{"compound": "V2CoIrNi2Si6", "space_group": "Pc", "system": "2 + 2 superlattice", "method": "DFT-PBEsol", "atomic volume [Å³ per atom]": 14}
{"compound": "tetragonal NbMo2Al intermetallic", "space_group": "No. 123", "method": "PET-MAD-S 1.6 (machine-learned potential)", "C44 [GPa]": 104.5, "highest phonon frequency at q = 0 for the cell used in the calculation [1/cm]": 335.1, "Poisson's ratio (Hill)": 0.315, "isotropic aggregate VP [km s⁻¹]": 5.769, "shear sound speed (polycrystalline) [km s⁻¹]": 2.999, "Debye temperature ΘD from the average sound velocity [K]": 398.1}
{"compound": "cubic PtCu3 intermetallic", "space_group": "No. 221", "method": "DFT-PBEsol", "length of lattice vector a [Å]": 3.669, "density ρ [g/cc]": 12.96, "⟨dNN⟩ [Å]": 2.595, "average distance d_avg from Cu to the 12 nearest atoms [Å]": 2.595, "lab value": "a = 3.682 Å (ordered Cu3Au type)"}
{"compound": "VMoNi4", "space_group": "Pmmn", "system": "2 + 2 superlattice", "method": "DFT-r2SCAN", "density of states within about 0.4 eV of the Fermi energy [states/eV per atom]": 0.741, "Hill shear modulus [GPa]": 101.3, "VRH-averaged elastic modulus E [GPa]": 267.1, "Poisson's ratio (Hill)": 0.319, "isotropic aggregate VP [km s⁻¹]": 6.452, "shear sound speed (polycrystalline) [km s⁻¹]": 3.329}
{"compound": "cubic ordered CaSi0.5Ge0.5O3", "space_group": "No. 225", "system": "1/1 superlattice", "method": "DFT-PBEsol", "electron effective mass m* [m₀]": 0.30}
{"compound": "orthorhombic hafnium vanadium phosphide HfV2P", "space_group": "No. 63", "method": "PET-MAD-S 1.6 (machine-learned potential)", "enthalpy of formation [eV/atom]": -0.9}
{"compound": "TaMoV2C2", "space_group": "Pm", "method": "PET-OMat-S (machine-learned potential)", "Debye temperature ΘD from the average sound velocity [K]": 515.2}
{"compound": "orthorhombic ordered RbCuS0.5Se0.5", "space_group": "No. 38", "method": "DFT-r2SCAN", "enthalpy of formation [eV/atom]": -0.9}
{"compound": "Li4Ag", "space_group": "I4/m", "method": "DFT-r2SCAN", "remark": "doubtful", "atomic volume [Å³ per atom]": 17}
{"compound": "tetragonal FePd2Ag intermetallic", "space_group": "No. 123", "method": "MACE-MPA-0 (machine-learned potential)", "C44 [GPa]": 63.68, "highest phonon frequency at q = 0 for the cell used in the calculation [1/cm]": 223.4, "Poisson's ratio (Hill)": 0.349, "isotropic aggregate VP [km s⁻¹]": 4.300, "shear sound speed (polycrystalline) [km s⁻¹]": 2.071, "Debye temperature ΘD from the average sound velocity [K]": 279.1}
{"compound": "tetragonal CrPt intermetallic", "space_group": "No. 123", "method": "optB86b-vdW", "density of states within about 0.4 eV of the Fermi energy [states/eV per atom]": 1.198, "spin polarization around the Fermi energy [%]": 24.90, "maximum site-projected spin moment [Bohr magnetons]": 0.763, "lab value": "CrPt (CuAu (L1_0) type, P4/mmm): ordered moment = 2.24 μB (for Cr, 298 K, neutron diffraction)"}
{"compound": "VFePt2", "space_group": "P4/mmm", "method": "PET-OMat-S (machine-learned potential)", "Hill shear modulus [GPa]": 106.0, "VRH-averaged elastic modulus E [GPa]": 250.6, "C11 [GPa]": 212.9, "C12 [GPa]": 89.00, "C13 [GPa]": 78.90, "C33 [GPa]": 266.0}
{"compound": "orthorhombic MoIrCo2 intermetallic", "space_group": "No. 38", "method": "DFT-PBEsol", "magnetization M [μB/atom]": 0.2}
{"compound": "zincblende CdSe", "method": "DFT-r2SCAN", "isotropic aggregate VP [km s⁻¹]": 3.633, "shear sound speed (polycrystalline) [km s⁻¹]": 1.668, "Debye temperature ΘD from the average sound velocity [K]": 182.3, "lab value": "CdSe (P63mc): longitudinal speed of sound = 3.86 km/s (300 K), transverse speed of sound = 1.59 km/s, Debye temperature = 181 K"}
{"compound": "rhombohedral ordered Mg2Zn1.5Cd1.5Co", "space_group": "No. 166", "system": "2/2 superlattice", "method": "DFT-PBEsol", "atomic volume [Å³ per atom]": 17}
{"compound": "cubic VRu3 intermetallic", "space_group": "No. 221", "method": "DFT-HSE06", "calculated bandgap energy [eV]": 0.0}
{"compound": "TiSnSe2S2", "space_group": "Cm", "system": "1 + 1 superlattice", "method": "HSE06+D3(BJ)", "calculated bandgap energy [eV]": 0.0}
{"compound": "Ta4VWMn2", "space_group": "P4/mmm", "system": "2 + 2 superlattice", "method": "DFT-PBEsol", "enthalpy of formation [eV/atom]": -0.1}
{"compound": "Ni3Pd3Cd2", "space_group": "P-3m1", "system": "2 + 2 superlattice", "method": "DFT-r2SCAN", "enthalpy of formation [eV/atom]": -0.1}
{"compound": "marcasite OsN2", "method": "DFT-HSE06", "calculated bandgap energy [eV]": 0.0}
{"compound": "tetragonal LaCoGa2Bi intermetallic", "space_group": "No. 123", "method": "HSEsol", "K0 [GPa]": 80}
{"compound": "orthorhombic AgSbSe", "space_group": "No. 62", "method": "DFT-r2SCAN", "enthalpy of formation [eV/atom]": -0.1}
{"compound": "TaNi2Al", "space_group": "Fm-3m", "method": "PET-OMat-S (machine-learned potential)", "K0 [GPa]": 195}
{"compound": "tetragonal CeCoSiH", "space_group": "No. 129", "method": "SOGGA11", "atomic volume [Å³ per atom]": 14}
{"compound": "trigonal ordered Ga0.5Al0.25In0.25Se0.5S0.5", "space_group": "No. 156", "system": "2/2 superlattice", "method": "r²SCANh", "calculated bandgap energy [eV]": 1.9}
{"compound": "LaPd2SbAs", "space_group": "P4/nmm", "method": "HISS+SOC", "calculated bandgap energy [eV]": 0.0}
{"compound": "monoclinic AgAuCu4 intermetallic", "space_group": "No. 12", "system": "2/2 superlattice", "method": "BLYP", "density of states within about 0.4 eV of the Fermi energy [states/eV per atom]": 0.273}
{"compound": "chalcopyrite MgSiP2", "method": "r²SCAN+D4", "electron effective mass m* [m₀]": 0.35}
{"compound": "hafnium bismuth telluride HfBiTe", "system": "isolated sheet, parallel-stacked bilayer, Te on top of Hf", "method": "r²SCAN+D3(BJ)", "remark": "doubtful", "work function [eV]": 4.7}
{"compound": "monoclinic CuAgAlFeS4", "space_group": "No. 3", "system": "2/2 superlattice", "method": "MVS", "remark": "not the ground state", "maximum site-projected spin moment [Bohr magnetons]": 3.718}
{"compound": "RuBC", "space_group": "Pmm2", "system": "1 + 1 superlattice", "method": "DFT-r2SCAN", "density ρ [g/cc]": 7.737, "⟨dNN⟩ [Å]": 1.772, "length of lattice vector a [Å]": 2.737, "unit-cell edge length b [Å]": 4.645, "c lattice constant [Å]": 4.183, "average distance d_avg from B to the 3 nearest atoms [Å]": 1.657}
{"compound": "MoWCr4", "space_group": "F-43m", "system": "1 + 1 superlattice", "method": "optPBE-vdW", "atomic volume [Å³ per atom]": 13}